Calculated properties

r2SCAN+SOC gives a neutral missing Al atom (v_{Al}) in Al2AuNb (P4/mmm, No. 123) (32-atom supercell, referenced to the pure elements) a defect formation energy of 2.18 eV.
PBEsol gives GeRhTa (Pnma, No. 62) a formation enthalpy of -0.60 eV/atom.
r²SCAN gives vanadium replacing W (6-fold site) in C5Mo4SiW2 (P3m1, No. 156) (V doping level: 25%) a unit-cell parameter a of 2.921 Å, a c-axis length of 17.82 Å, an avg. dopant–NN distance (6 neighbors) of 2.158 Å and a volume change per atom of -0.857 %.
HSE06 predicts that Sb replacing Rh (Sb_{Rh}) in Rh3V (Pm-3m, No. 221) (sublattice concentration 1/24) has an average DOS within approximately ±0.4 eV of the Fermi level of 0.443 states/eV per atom.
r²SCAN gives NNb3Si (Cmcm, No. 63) (remark: doubtful: the average over energy may be far from the value at the Fermi level itself, and can even change the other way) an average DOS within approximately ±0.4 eV of the Fermi level of 0.430 states/eV per atom.
PBEsol gives the (100) surface of CrAs2 (C2/m) (7.6 Å film) an average DOS within approximately ±0.2 eV of the Fermi level of 0.505 states/eV per atom, a spin polarisation near the Fermi level of -0.41 % and a maximum site-projected spin moment of 1.371 Bohr magnetons.
r²SCAN gives Zn replacing Cd (Zn_{Cd}) (site 2 of 4) in Cd5Hg3Te8 (P-4, No. 81) (sublattice concentration 1/10) a unit-cell parameter a of 6.538 Å, a c-axis length of 13.06 Å, an avg. dopant–NN distance (4 neighbors) of 2.677 Å and a volume change per atom of -1.297 %.
HISS predicts that a CuGaPt2Sr(100) slab (I-4m2, No. 119) (4.2 Å thick) has an average DOS within approximately ±0.2 eV of the Fermi level of 0.301 states/eV per atom.
HSE06 gives the (10-11) surface of TaCo6Si6 (P6/mmm) (10.9 Å film) a calculated VBM–CBM gap of 0.00 eV.
r²SCAN gives a neutral Fe interstitial in RbFeS2O8 (P-3) (36-atom cell) (remark: not the ground state) a total magnetization of the cell of 17 Bohr magnetons.
LDA gives Pt4NiPd3Au4Ga4 (I4mm) (remark: doubtful: it includes the strain energy of another functional's geometry) an energy relative to the composition-weighted average of PtPdAuGa and PtNiAuGa in their P4mm forms of 10.12 meV atom⁻¹.
HSE06 predicts that a HfMg3Ni4(110) slab (P4/mmm, No. 123) (8.7 Å thick) has an average DOS within approximately ±0.2 eV of the Fermi level of 0.400 states/eV per atom.